First-principles data

Crystal; Case; Theory; Remark; Result
bimolecular gas-phase insertion step SiHCl + SiBr4 → SiHBrClSiBr3; -; PW6B95-D3(BJ)//ωB97X-D3(BJ); -; molar reaction enthalpy ΔrH at T = 298 K -204.5 kJ mol⁻¹
the gas-phase protolysis Ru(Me-amd)2(CO)2 + (CH3)3CNH2 → Ru((CH3)3CNH)(Me-amd)(CO)2 + HMe-amd; HMe-amd: N,N'-dimethylacetamidine, Me-amd: N,N'-dimethylacetamidinate; PW6B95-D3(BJ)//ωB97X-D3(BJ) (ωB97X-V for some structures); the same calculation in ωB97M-V missed its lab check on transition metals' reaction enthalpies; molar reaction enthalpy ΔrH at T = 298 K 106.9 kJ mol⁻¹
vapor-phase conversion of Ga(C2H5)3 and GeH4 into GaH(C2H5)2 and GeH3CH2CH3 by exchange of ligands; -; PBE0-D3(BJ)//ωB97X-D3(BJ); not checked against measurements; molar reaction enthalpy ΔrH at T = 298 K -0.9 kJ mol⁻¹
gas-phase reaction of IrCl(CO)3 with HN(CH3)2 to form Ir(N(CH3)2)(CO)3 by proton transfer and HCl elimination; -; PW6B95-D3(BJ)//ωB97X-D3(BJ); the same calculation in ωB97M-V missed its lab check on transition metals' reaction enthalpies; molar reaction enthalpy ΔrH at T = 298 K 95.1 kJ mol⁻¹
vapor-phase conversion of WO(C2H5)F3 and Zn(C2H5)2 into WO(C2H5)2F2 and Zn(C2H5)F by exchange of ligands; -; PW6B95-D3(BJ)//ωB97X-D3(BJ); not checked against measurements; molar reaction enthalpy ΔrH at T = 298 K 18.2 kJ mol⁻¹
gas-phase reaction WF3I3 + HI → WF2I4 + HF; -; PW6B95-D3(BJ)//ωB97X-D3(BJ); the same calculation in ωB97M-V missed its lab check on transition metals' reaction enthalpies; molar reaction enthalpy ΔrH at T = 298 K 18.5 kJ mol⁻¹
the gas-phase abstraction Nb(CH3O)5 + OH → Nb(CH3O)4(HCHO) + H2O; -; r2SCAN-D4//ωB97X-D3(BJ); the same calculation in ωB97M-V missed its lab check on transition metals' reaction enthalpies; molar reaction enthalpy ΔrH at T = 298 K -114.7 kJ mol⁻¹
gas-phase ligand exchange Mo(CH2CHCH2)Cp(CO)2 + SiH2I2 → MoCpI(CO)2 + SiH2ICH2CHCH2; -; ωB97M-V//ωB97X-D3(BJ); not checked against measurements; "molar reaction enthalpy ΔrH at T = 298 K 60.6 kJ mol⁻¹; Gibbs free energy change for the reaction at 100 °C and 1 bar 45.9 kJ mol⁻¹; Gibbs free energy change for the reaction at 200 °C and 1 bar 42.9 kJ mol⁻¹; Gibbs free energy change for the reaction at 300 °C and 1 bar 40.0 kJ mol⁻¹; Gibbs free energy change for the reaction at 400 °C and 1 bar 37.3 kJ mol⁻¹"
vapor-phase conversion of TiBr4 and GeH4 into TiHBr3 and GeH3Br by exchange of ligands; -; r2SCAN-D4//ωB97X-D3(BJ); not checked against measurements; molar reaction enthalpy ΔrH at T = 298 K 115.8 kJ mol⁻¹
the gas-phase protolysis Pt(CH3)CpF2 + HF → PtCpF3 + CH4; -; ωB97M-V//ωB97X-D3(BJ); this method missed its lab check on transition metals' reaction enthalpies; "molar reaction enthalpy ΔrH at T = 298 K 63.7 kJ mol⁻¹; Gibbs free energy change for the reaction at 100 °C and 1 bar 64.9 kJ mol⁻¹; Gibbs free energy change for the reaction at 200 °C and 1 bar 65.1 kJ mol⁻¹; Gibbs free energy change for the reaction at 300 °C and 1 bar 65.6 kJ mol⁻¹; Gibbs free energy change for the reaction at 400 °C and 1 bar 66.1 kJ mol⁻¹"
the gas-phase abstraction WCl6 + GeH3 → WCl5 + GeH3Cl; -; CCSD(T)//ωB97X-D3(BJ); "the same calculation in ωB97M-V missed its lab check on transition metals' reaction enthalpies; strong spin-orbit coupling is left out"; molar reaction enthalpy ΔrH at T = 298 K -196.9 kJ mol⁻¹
vapor-phase conversion of GaH2F and BH3 into GaH3 and BH2F by exchange of ligands; -; PW6B95-D3(BJ)//ωB97X-D3(BJ); not checked against measurements; molar reaction enthalpy ΔrH at T = 298 K -50.3 kJ mol⁻¹
the gas-phase protolysis Nb(OH)2Cl3 + H2O → Nb(OH)3Cl2 + HCl; -; CCSD(T)//ωB97X-D3(BJ); the same calculation in ωB97M-V missed its lab check on transition metals' reaction enthalpies; molar reaction enthalpy ΔrH at T = 298 K 4.2 kJ mol⁻¹
gas-phase reaction TiCl3I + HI → TiCl2I2 + HCl; -; PBE0-D3(BJ)//ωB97X-D3(BJ); the same calculation in ωB97M-V missed its lab check on transition metals' reaction enthalpies; molar reaction enthalpy ΔrH at T = 298 K 7.4 kJ mol⁻¹
gas-phase reaction Rh(Me-amd)(CO)2 + HBr → RhH(Me-amd)Br(CO)2; Me-amd: N,N'-dimethylacetamidinate; r2SCAN-D4//ωB97X-D3(BJ); "the same calculation in ωB97M-V missed its lab check on transition metals' reaction enthalpies; the path may end in a higher isomer of the product"; molar reaction enthalpy ΔrH at T = 298 K -54.0 kJ mol⁻¹
the gas-phase abstraction Ir(MeCp)(chd) + Cl → Ir(cyclo[CH2CHCHCHCHCH])(MeCp) + HCl; chd: 1,3-cyclohexadiene; r2SCAN-D4//ωB97X-D3(BJ); the same calculation in ωB97M-V missed its lab check on transition metals' reaction enthalpies; molar reaction enthalpy ΔrH at T = 298 K -75.6 kJ mol⁻¹
gas-phase reaction Si(OCH3)4 + HI → SiI(OCH3)3 + CH3OH; -; ωB97M-V//ωB97X-D3(BJ); -; "molar reaction enthalpy ΔrH at T = 298 K 32.5 kJ mol⁻¹; Gibbs free energy change for the reaction at 100 °C and 1 bar 25.6 kJ mol⁻¹; Gibbs free energy change for the reaction at 200 °C and 1 bar 23.1 kJ mol⁻¹; Gibbs free energy change for the reaction at 300 °C and 1 bar 20.6 kJ mol⁻¹; Gibbs free energy change for the reaction at 400 °C and 1 bar 18.0 kJ mol⁻¹"
gas-phase reaction RhCp(CO)2 + HBr = RhBr(CO)2 + CpH; -; r2SCAN-D4//ωB97X-D3(BJ); the same calculation in ωB97M-V missed its lab check on transition metals' reaction enthalpies; molar reaction enthalpy ΔrH at T = 298 K 81.9 kJ mol⁻¹
gas-phase ligand exchange Pt(CH3)2(cod) + SiH3N(CH3)2 → Pt(N(CH3)2)(CH3)(cod) + SiH3CH3; cod: 1,5-cyclooctadiene; r2SCAN-D4//ωB97X-D3(BJ); not checked against measurements; molar reaction enthalpy ΔrH at T = 298 K 40.2 kJ mol⁻¹
the gas-phase oxidative addition Ru(Me-amd)2(CO) + Si2H6 → Ru(Me-amd)2(SiH3)2(CO); Me-amd: N,N'-dimethylacetamidinate; r2SCAN-D4//ωB97X-D3(BJ); "the same calculation in ωB97M-V missed its lab check on transition metals' reaction enthalpies; a species has a lower, rearranged form; the bond is only partly broken in the product"; molar reaction enthalpy ΔrH at T = 298 K -125.5 kJ mol⁻¹
the gas-phase ligand exchange Sn(CH3)Cl3 + Al(CH3)3 → Sn(CH3)2Cl2 + Al(CH3)2Cl; -; CCSD(T)//ωB97X-D3(BJ); not checked against measurements; molar reaction enthalpy ΔrH at T = 298 K -87.4 kJ mol⁻¹
gas-phase oxidative-addition pathway from Ru(C6H6) + HF to RuH(C6H6)F; -; ωB97M-V//ωB97X-D3(BJ) (ωB97X-V for some structures); this method missed its lab check on transition metals' reaction enthalpies; "molar reaction enthalpy ΔrH at T = 298 K -151.9 kJ mol⁻¹; Gibbs free energy change for the reaction at 100 °C and 1 bar -100.6 kJ mol⁻¹; Gibbs free energy change for the reaction at 200 °C and 1 bar -86.2 kJ mol⁻¹; Gibbs free energy change for the reaction at 300 °C and 1 bar -71.8 kJ mol⁻¹; Gibbs free energy change for the reaction at 400 °C and 1 bar -57.5 kJ mol⁻¹"
the gas-phase oxidative addition IrCp + H2O → IrHCp(OH); -; PBE0-D3(BJ)//ωB97X-D3(BJ); "the same calculation in ωB97M-V missed its lab check on transition metals' reaction enthalpies; strong spin-orbit coupling is left out"; molar reaction enthalpy ΔrH at T = 298 K -267.7 kJ mol⁻¹
gas-phase reaction Hf(NH2)3I + NH3 → Hf(NH2)4 + HI; -; ωB97M-V//ωB97X-D3(BJ); this method missed its lab check on transition metals' reaction enthalpies; "molar reaction enthalpy ΔrH at T = 298 K 95.8 kJ mol⁻¹; Gibbs free energy change for the reaction at 100 °C and 1 bar 92.9 kJ mol⁻¹; Gibbs free energy change for the reaction at 200 °C and 1 bar 91.6 kJ mol⁻¹; Gibbs free energy change for the reaction at 300 °C and 1 bar 90.1 kJ mol⁻¹; Gibbs free energy change for the reaction at 400 °C and 1 bar 88.3 kJ mol⁻¹"
the gas-phase ligand exchange PtH(CH3)(CO)2 + SiH4 → PtH2(CO)2 + SiH3CH3; -; PW6B95-D3(BJ)//ωB97X-D3(BJ); not checked against measurements; molar reaction enthalpy ΔrH at T = 298 K -48.0 kJ mol⁻¹
the gas-phase protolysis Co(acac)2 + CH3OH → Co(CH3O)(acac) + Hacac; Hacac: acetylacetone (enol), acac: acetylacetonate; ωB97M-V//ωB97X-D3(BJ); this method missed its lab check on transition metals' reaction enthalpies; "molar reaction enthalpy ΔrH at T = 298 K 122.2 kJ mol⁻¹; Gibbs free energy change for the reaction at 100 °C and 1 bar 105.7 kJ mol⁻¹; Gibbs free energy change for the reaction at 200 °C and 1 bar 101.5 kJ mol⁻¹; Gibbs free energy change for the reaction at 300 °C and 1 bar 97.3 kJ mol⁻¹; Gibbs free energy change for the reaction at 400 °C and 1 bar 93.2 kJ mol⁻¹"
vapor-phase conversion of Zr(CH3)2Cl2 and Al(CH3)3 into Zr(CH3)3Cl and Al(CH3)2Cl by exchange of ligands; -; CCSD(T)//ωB97X-D3(BJ); not checked against measurements; molar reaction enthalpy ΔrH at T = 298 K 37.8 kJ mol⁻¹
gas-phase reaction Hf(CH3)2Cp2 + Si(OH)3(Si(OH)3) → Hf(Si(OH)3)(CH3)2Cp + Si(OH)3(cyclo[CHCHCHCHCH]); "second reactant: a molecular model of an oxygen vacancy, which is an Si-Si bond; surface modeled: silica"; r2SCAN-D4//ωB97X-D3(BJ); "not checked against measurements; the new group bends back onto the metal, which a surface may not allow"; molar reaction enthalpy ΔrH at T = 298 K 156.6 kJ mol⁻¹
gas-phase reaction Co(acac)2 + OH → Co(CH3C(O)CHC(CH2)O)(acac) + H2O; acac: acetylacetonate; PBE0-D3(BJ)//ωB97X-D3(BJ); the same calculation in ωB97M-V missed its lab check on transition metals' reaction enthalpies; molar reaction enthalpy ΔrH at T = 298 K -100.7 kJ mol⁻¹
gas-phase reaction RuF5 + H2O2 → Ru(OOH)F4 + HF; -; PW6B95-D3(BJ)//ωB97X-D3(BJ); the same calculation in ωB97M-V missed its lab check on transition metals' reaction enthalpies; molar reaction enthalpy ΔrH at T = 298 K -63.9 kJ mol⁻¹
gas-phase oxidative addition Rh(C2H4)2(acac) + N2H4 → Rh(C2H4)2(acac)(NH2)2; acac: acetylacetonate; r2SCAN-D4//ωB97X-D3(BJ); the same calculation in ωB97M-V missed its lab check on transition metals' reaction enthalpies; molar reaction enthalpy ΔrH at T = 298 K -2.5 kJ mol⁻¹
the gas-phase abstraction CoH(PF3)4 + H → Co(PF3)4 + H2; -; PBE0-D3(BJ)//ωB97X-D3(BJ); the same calculation in ωB97M-V missed its lab check on transition metals' reaction enthalpies; molar reaction enthalpy ΔrH at T = 298 K -142.5 kJ mol⁻¹